Computed values

At the r²SCAN with half a core hole level, an O atom (neighbours Zn at 1.86 Å (which has 4 O), Zn at 1.94 Å (4 O), In at 2.06 Å (4 O)) in amorphous phase of In-Ga-Zn-O with 4:2:3 cation stoichiometry (quenched sample no. 3, free of defects, convolved with a 1 eV broadening function, energies calibrated on the observed peak of ZnO) (remark: such values missed their lab check; a learned potential made the glass) shows an onset of the O K-edge absorption (where the cross-section reaches 0.25 Mb) of 531.42 eV, a centroid of the O K-edge absorption (over 528 to 548 eV) of 538.68 eV, a peak energy of the O K-edge absorption (1st of 3 peaks) of 534.1 eV, a peak energy of the O K-edge absorption (2nd of 3 peaks) of 536.9 eV and a peak energy of the O K-edge absorption (3rd of 3 peaks) of 544.6 eV. At the rev-vdW-DF2 level, F_ad on free-standing monolayer PdS2 (pentagonal) (remark: not checked against measurements) shows a formation energy when neutral (from F2 gas) of -1.00 eV. At the ωB97M-V//ωB97X-D3(BJ) level, the gas-phase dissociative electron attachment e⁻ + YCl3(OMe2) → YCl3⁻ + Me2O (remark: not checked against measurements) shows a thermochemical threshold energy at 0 K of -0.02 eV. At the scalar-relativistic r²SCAN level, the isolated neutral W–Tl diatomic system (unrestricted formalism, lowest electronic state obtained) shows a net number of unpaired spins (0.45 Å apart) of 1, a net number of unpaired spins (0.5 Å apart) of 1, a net number of unpaired spins (0.6 Å apart) of 1, a net number of unpaired spins (0.7 Å apart) of 1, a net number of unpaired spins (0.8 Å apart) of 1 and a net number of unpaired spins (0.9 Å apart) of 1.